Simulation summary

Within r2SCAN, Reuss's bound at 300 K, cubic LiCu3 (space group Pm-3m) is found to have a Reuss bulk modulus at 300 K by r2SCAN of 98.9 GPa. MnFeNi2B4 (space group Pmm2) was studied in r2SCAN, Reuss's bound at 300 K, where its Reuss bulk modulus at 300 K by r2SCAN equals 238.8 GPa.